Computed values

## hexagonal Ag$_3$Sn in P$\bar{6}$m2, no. 187, at a pressure of 10 GPa
PBE results
density of states within about 0.2 eV of the Fermi level: 0.253 states/eV per atom
mean Fermi velocity: 12.42 10⁵ m/s

## Sn5Si3 in P3m1, +1.5% biaxial strain in the (0001) plane
PBE+SOC results
density of states within about 0.2 eV of the Fermi level: 0.141 states/eV per atom

## orthorhombic Na$_2$AgF$_4$ in Cmmm, no. 65
PBEsol results
remark: doubtful: the average over energy may be far from the value at the Fermi level itself, and can even change the other way
density of states within about 0.2 eV of the Fermi level: 0.760 states/eV per atom

## tetragonal ZnSnS$_2$ in P4/nmm, no. 129, at a pressure of 2 GPa
r2SCAN+rVV10 results
density of states within about 0.2 eV of the Fermi level: 0.163 states/eV per atom